Simulation summary

Ta₂Nb₂Pt [Cm], +3.6% uniaxial strain along [010], other dimensions held by HSE06 -> calculated band gap 0.00 eV
Ga₂AlSbTe₃ [Cm] by HSE06 -> electron effective mass 0.21 m_e
NbVCu₂Ge₄ [P4mm] by PET-OMAD-S (machine-learned potential) -> bulk modulus 141 GPa
KAsF₄ [C2], +0.75% biaxial strain in the (001) plane by r²SCAN+D3(BJ)-ATM -> lowest optical phonon at the zone centre (negative if imaginary) 97.92 cm⁻¹, mean electronic relative permittivity 2.157, long-wavelength refractive index (mean over directions) 1.469